GGA-PBE run on (100) orthorhombic GaAl₄P₅ surface in Imm2, film thickness 7.8 Å finished: conduction band minimum below the vacuum level = 4.25 eV